First-principles data

theta-Al2O3, Fe hopping between interstitial positions, path: the lowest for long-range travel along one line, charge +3 | r2SCAN (remark: a rival form or path lies close; the supercell may bias an open shell's anisotropy; it may have changed its form; not checked against measurements) | migration barrier E_m (ε_biaxial = -2%, (001) plane): 0.652 eV